Computed values

Calculations on a surface Ti atom (bonded to 5 N, and to N of the adsorbate; level with the adsorbate-free surface's top heavy atom; one of 2 alike) beside the adsorbed product of the step HfCp(NMe2)3 → Hf(C5H5)(NMe2)2* + NMe2* on bare TiN(100) (coverage 0.86 per nm²) with r²SCAN ΔSCF on r²SCAN+rVV10 geometries (remark: its lab check passed, but had no case like this; the program warned about the relaxation's electronic state; the product may have lower forms) yield a ΔE_B(Ti 2p3/2) relative to the substrate line of 0.00 eV, a ΔBE_initial(Ti 2p3/2) vs. substrate peak of 0.01 eV and a final-state (screening) contribution to the Ti 2p3/2 binding energy shift from the substrate line of -0.01 eV.